Q: What does HSE06 hybrid DFT give for Zn2GaPN4 (Pmn2_1)?
A: The calculated smallest direct gap is 3.64 eV, the mass density is 5.61 g/cm³ and the decomposition energy (negative if stable) is 26 meV/atom.

Q: What does r2SCAN meta-GGA give for tantalum(IV) carbide (I4_1md)?
A: The net magnetization is 0.00 μB per atom.

Task: estimate the r2SCAN+U result for the copper tantalum oxide Cu2Ta4O11 (C2).
Answer: mass density 8.15 g/cm³ and decomposition energy (negative if stable) 25 meV/atom

Task: estimate the r2SCAN meta-GGA result for Ti2O3 (C2/m).
Answer: mass density 4.54 g/cm³, cohesive energy per atom 6.69 eV atom⁻¹ and total DOS at the Fermi energy 0.341 per eV per atom
Experiment gives Ti2O3 (R-3c) a cohesive energy of 6.641 eV per atom (heats of formation). Experiment gives Ti2O3 (hexagonal, R-3c) a density of 4.6 g/cm³ (theoretical density).

Q: What does r2SCAN+U with the gap of HSE06, with independent particles give for the rhodium tungsten oxide Rh2WO6 (P4_2/mnm) (gap: HSE06, wavelength: 334, period: 90, width: 27, height: 137)?
A: The thin-film refractive index (n) at λ = 334 nm is 2.74 and the Im(ñ) of the film at 334 nm is 1.98.

Q: What does r2SCAN+U give for the tantalum vanadium oxide Ta2V4O9 (P321)?
A: The largest atomic magnetic moment is 2.13 Bohr magnetons, the magnetisation μ0M is 0.00 T and the lowest energy among non-FM spin configurations, referenced to FM is -185 meV per magnetic atom.

Task: estimate the r2SCAN+rVV10 result for stannic selenide (R-3m).
Answer: mass density 5.78 g/cm³, decomposition energy (negative if stable) -65 meV/atom and cohesive energy per atom 3.40 eV atom⁻¹
In the lab, SnSe2 (P-3m1) shows a cohesive energy of 3.03 eV per atom (heats of formation). In the lab, SnSe2 (trigonal, P-3m1) shows a density of 6.01 g/cm³.

Q: What does HSE06 hybrid DFT give for the silver mercury aluminum telluride AgHg2AlTe4 (Pc)?
A: The calculated smallest direct gap is 0.98 eV.

Task: estimate the HSE06 hybrid DFT result for Sr2Mn2OSe2F2 (I4/mmm).
Answer: phonon MFP at 50% of cumulative κL at 300 K from the HSE06 Boltzmann transport equation 3.9 nm and 4-phonon scattering normalised by total scattering for heat-transporting modes at 300 K (phonon Boltzmann equation, HSE06 hybrid DFT) 19.7 %

Task: estimate the HSE06 hybrid DFT result for rutile tin(IV) oxide (P4_2/mnm) (temperature: 300).
Answer: HSE06 BTE lattice thermal conductivity κL in the best-conducting direction at 300 K 61.13 W m-1 K-1, Tr(κL)/3 of the isotope-pure crystal at 300 K from the phonon Boltzmann equation with HSE06 49.44 W m-1 K-1, 4-phonon scattering normalised by total scattering for heat-transporting modes at 300 K (phonon Boltzmann equation, HSE06 hybrid DFT) 3.5 %, phonon MFP at 50% of cumulative κL at 300 K from the HSE06 Boltzmann transport equation 83.6 nm, aa component of the lattice thermal conductivity tensor at 300 K (phonon Boltzmann equation, DFT-HSE06) 39.68 W m-1 K-1 and lattice thermal conductivity along the b axis at 300 K from the Boltzmann transport equation with HSE06 39.68 W m-1 K-1
As measured, it has a thermal conductivity of 55 W/(m K) (rutile, in the basal plane).

Q: What does an independent-particle absorption spectrum (r2SCAN+rVV10, shifted to HSE06's gap) give for Ba16GeO17 (P1)?
A: The calculated absorption onset relative to the band gap is 1.04 eV, the birefringence (λ = 589 nm) is 0.006 and the refractive index at 589 nm is 2.04.

Task: estimate the r2SCAN meta-GGA result for LuBiO4 (Cmmm).
Answer: G 73 GPa and Young's modulus E 189 GPa

Q: What does AMSET without the carriers' screening of phonons (r2SCAN's bands fitted to HSE06's, with spin-orbit coupling) give for Li3PbSb3Te7 (R3) (temperature: 600, bands: hse06, carriers: electrons, doping: 19)?
A: The Fröhlich scattering rate for electrons in the pristine material at 600 K is 103.7 per ps and the S (AMSET, ne = 10¹⁹ cm⁻³, T = 600 K) is -354 μV/K.

Q: What does Boltzmann equation in PET-MAD, on a structure that the potential relaxed and DFT didn't give for CdNiO3 (R-3) (temperature: 300)?
A: The direction-averaged lattice thermal conductivity at 300 K from the phonon BTE with a machine-learning interatomic potential is 7.70 W m-1 K-1, the largest eigenvalue of the κl tensor at 300 K (MLIP + BTE) is 8.23 W m-1 K-1, the lowest directional lattice thermal conductivity at 300 K from the Boltzmann transport equation with a machine-learning interatomic potential is 6.63 W m-1 K-1, the ratio of maximum to minimum directional lattice thermal conductivity at 300 K from the Boltzmann transport equation with a machine learning interatomic potential is 1.24, the isotopically pure mean κL at 300 K (MLIP, BTE) is 7.85 W m-1 K-1 and the phonon ⟨Γ/ω⟩ at 300 K (MLIP, BTE) is 1.59 %.

Task: estimate the r2SCAN meta-GGA result for Ag2GaAlO4 (P-3m1).
Answer: mass density 6.79 g/cm³, decomposition energy (negative if stable) 9 meV/atom and cohesive energy per atom 4.72 eV atom⁻¹

Task: estimate the r2SCAN+rVV10, without spin-orbit coupling, over all directions result for ordered Rb0.5Na0.5NbSe2 (P-3m1).
Answer: electron effective mass m* 0.97 mₑ

Q: What does r2SCAN meta-GGA give for the yttrium germanide Y5Ge13 (Cmme)?
A: The E_f is -0.51 eV atom⁻¹.

Q: What does strained cells' stresses (r2SCAN+rVV10) give for ordered Mg0.125Cd0.875Te2 (P-4)?
A: The longitudinal modulus used as AMSET input is 40 GPa.

Task: estimate the HSE06 hybrid DFT result for the lutetium gallium oxide LuGaO3 (P6_3cm).
Answer: calculated Eg 4.60 eV

Q: What does r2SCAN+rVV10 give for the (130) face of Cd2GaAsS2 (Cmc2_1)?
A: The surface formation energy is 0.58 J m⁻².

Q: What does HSE06 hybrid DFT give for GeB2O5 (C2)?
A: The calculated smallest direct gap is 6.42 eV, the calculated Eg^SOC is 6.35 eV, the mass density is 3.60 g/cm³ and the decomposition energy (negative if stable) is 58 meV/atom.

Q: What does r2SCAN meta-GGA give for the (010) face of zinc beryllium telluride ZnBe2Te3 (Imm2)?
A: The VBM depth below vacuum is 5.49 eV.

Task: estimate the AMSET without the carriers' screening of phonons (r2SCAN's bands fitted to HSE06's, with spin-orbit coupling) result for the thallium bismuth sulfide TlBiS4 (P4/nbm) (temperature: 900, bands: hse06, carriers: electrons, doping: 19).
Answer: μe (AMSET, 900 K) 14 cm²/Vs, electron drift mobility along the second-best axis at T = 900 K from AMSET 17 cm²/Vs, relative contribution of polar optical phonons to electron scattering in the pure crystal at 900 K 97 %, Fröhlich scattering rate for electrons in the pristine material at 900 K 275.0 per ps, AMSET-calculated mobility at 900 K for an electron concentration of 10¹⁹ cm⁻³ 14 cm²/Vs and electron conductivity σn at 900 K (10¹⁹ electrons/cm³, AMSET) 29 S/cm

Q: What does r2SCAN+rVV10 give for CoIr2SeS3 (R-3m)?
A: The B0 is 110 GPa.